{"compound": "CuInMo2O8", "space_group": "P-1, no. 2", "method": "the study of doping limits (r²SCAN, against HSE06's band edges)", "EC − EF at the n-type doping limit [eV]": 1.20}
{"compound": "Sr4Bi6Se13", "space_group": "P2_1/m, no. 11", "method": "the study of doping limits (r²SCAN+rVV10, against HSE06's band edges)", "EC − EF at the n-type doping limit [eV]": -0.27, "p-type doping limit above the VBM [eV]": 0.39, "higher of the two doping limits, each measured into the gap from its band edge [eV]": 0.39}
{"compound": "CuGa2O2(PO4)", "space_group": "C2, no. 5", "method": "the study of doping limits (r²SCAN, against HSE06's band edges)", "EC − EF at the n-type doping limit [eV]": 2.11, "p-type doping limit above the VBM [eV]": -0.36}
{"compound": "CdSnGeO5", "space_group": "C2/c", "method": "the study of doping limits (r²SCAN, against HSE06's band edges)", "EC − EF at the n-type doping limit [eV]": -0.84}